Computed values

HSE06 gives Rh2CuAl3 (space group P-3m1) an E_form of -0.93 eV/atom. PBEsol+D3(BJ) gives tetragonal Cu2HgSnS4 (space group I-42m) an E_form of -0.40 eV/atom. PBEsol gives orthorhombic ordered GaP0.8Sb0.2 (space group Imm2) a polycrystalline longitudinal elastic wave velocity v_l of 5.514 km/s, a v_t (polycrystal) of 3.216 km/s and a Debye temperature from elastic constants of 381.6 K. PBEsol gives tetragonal SrGaAlS4 (space group P4/nbm) an E_form of -1.34 eV/atom. SCAN gives tetragonal HfRhAu2 (space group P4/mmm) an E_form of -0.62 eV/atom. LDA predicts that TlGaSSe (space group C2/m) (remark: doubtful: it includes the strain energy of another functional's geometry) has an E_form of -0.33 eV/atom. PBEsol predicts that MgLa2 (space group C2/c) has an E_form of -0.03 eV/atom. vdW-DF3-opt2 gives orthorhombic HfNbNiSi3 (space group Amm2) a density of states within about 0.2 eV of the Fermi energy of 0.496 states/eV per atom. SevenNet-0 (machine-learned potential) predicts that cubic ScCuCoGa (space group F-43m) has an atomic volume of 14.1 Å³ per atom. PET-MAD-S 1.6+D3(BJ) (machine-learned potential) gives I4BrF3 (space group Imm2) an incompressibility of 9 GPa. PBEsol gives rhombohedral ordered PtGeTe0.25S0.75 (space group R3) (remark: doubtful) an average electronic part of the relative permittivity of 22.08 and a directionally averaged long-wavelength refractive index of 4.699. r2SCAN+D3(BJ) gives monoclinic ordered CaMgSi0.5Ge2.5 (space group Pm) a theoretical band gap E_g of 0.00 eV. HSE06 gives tetragonal CoNiSn4 (space group P4/mmm) (remark: without LO-TO splitting) a highest phonon wavenumber at q = 0 (without LO–TO splitting) of 207 cm⁻¹. r²SCAN gives trigonal ordered Mg0.75Hg0.25Se0.5Te0.5 (space group P3m1) an E_form of -0.99 eV/atom. r2SCAN+D3(BJ) gives β-InSe (-0.5% strain applied along the [11-20] axis) a strain energy of 0.141 meV per atom and a stress along the uniaxial loading direction (positive for tension) of -0.305 GPa. HSE06 predicts that CuZrP2 (space group P4/nmm) has a theoretical band gap E_g of 0.00 eV. r2SCAN+D3(BJ)+SOC predicts that orthorhombic ordered MgS0.6Se0.2Te0.2 (space group Imm2) has a theoretical band gap E_g of 2.27 eV. HLE16 predicts that rhombohedral ZnHfO3 (space group R3c) (remark: doubtful) has a conduction-band effective mass of 1.84 m_0. PBEsol predicts that tetragonal YAlSi (space group P4/nmm) has a density of states within about 0.2 eV of the Fermi energy of 0.481 states/eV per atom, a ħω_p (directional average) of 3.823 eV, an ω_p (basal plane) of 3.683 eV, a free-carrier plasma energy in the c direction of 4.087 eV, an orientation-averaged ρλ product of 16.13 10⁻¹⁶ Ω m² and an ab-plane ρ × λ of 17.24 10⁻¹⁶ Ω m². PBEsol gives triclinic CuAuCdGeS3Te (space group P1) (at p = 2 GPa) an atomic volume of 21.6 Å³ per atom. PBEsol predicts that monoclinic Ta3W5N8 (space group C2/m) has a density of states within about 0.4 eV of the Fermi energy of 0.386 states/eV per atom, a polycrystalline shear modulus in the Voigt-Reuss-Hill approximation of 201.3 GPa, an E_Hill of 515.1 GPa, a maximum zone-centre vibrational frequency of the computational cell of 625.0 cm⁻¹, a Voigt-Reuss-Hill Poisson ratio ν_VRH of 0.280 and a polycrystalline longitudinal elastic wave velocity v_l of 6.397 km/s. PET-OMat-S (machine-learned potential) predicts that orthorhombic SrGa2Te4 (space group Cccm) (remark: without LO-TO splitting) has a highest phonon wavenumber at q = 0 (without LO–TO splitting) of 225 cm⁻¹. HISS+SOC gives orthorhombic CsMgAgS2 (space group Cmme) (biaxially strained by -1.5% in the (010) plane) a minimum optical phonon frequency ω_min at the Γ point (imaginary modes negative) of 28.92 cm⁻¹. HSE06 predicts that tetragonal Fe3N2 (space group I4/mmm) (-0.75% strain applied along the [100] axis) (remark: not the ground state) has a net magnetization of 0.00 μB/atom.